Simulation summary

| compound | space group | system | method | remark | isotropic ¹¹⁵In hyperfine coupling a [MHz] | axial ¹¹⁵In hyperfine coupling b (A∥ = a + 2b) [MHz] |
|---|---|---|---|---|---|---|
| bixbyite In2O3 | Ia-3 | Hf on In's site next to Mg on In's site, charge +1, spin 1/2, on the In site with 6 O at a mean 2.18 Å and the In site with 6 O at a mean 2.19 Å, about C1 symmetry, nucleus: In with 6 O at 2.12 to 2.32 Å, 4.82 Å from the atom with the most spin | DD-PBE0 on HSE06 geometries | the isotropic part lacks core polarization | -56.3 | 1.54 |
| zinc-blende InP | F-43m | S on P's site next to a vacancy of P, charge +1, spin 1/2, about C1 symmetry, nucleus: In with 4 P at 2.55 to 2.56 Å, 4.23 Å from the atom with the most spin | HSE06 | this charge is never the stable one; the isotropic part lacks core polarization | 116 | 7.09 |